DFT results

Task: estimate the DFT-LDA result for the (110) surface of Pt2GeSi in Pmc21 (9.3 Å film).
Answer: mean nearest-neighbor separation 2.422 angstrom, slab thickness d between the centres of the outermost atoms 8.573 angstrom and shortest interatomic distance d_min 2.385 angstrom